crystal & symmetry & system & theory & remark & result \\
\hline
HfZrO & P21/c & (011) surface & r²SCAN & on (011), next to Hf and Zr & r2SCAN N$_{2}$* dissociation barrier 0.20 eV; dissociative chemisorption energy of N$_{2}$ with fragments on neighbouring sites at the r²SCAN level -4.86 eV \\
Ba$_{2}$CdCu & P6$_{3}$/mmc, No. 194 & (0001)-oriented surface & r²SCAN & on (0001), next to Ba, Cd and Cu & r2SCAN N$_{2}$* dissociation barrier 1.25 eV; ΔE‡_diss from N$_{2}$(g) (r²SCAN) 0.77 eV; dissociative chemisorption energy of N$_{2}$ with fragments on neighbouring sites at the r²SCAN level -0.60 eV; transition-state energy E$_{TS}$ for dissociative adsorption of N$_{2}$ (r²SCAN) 0.766 eV \\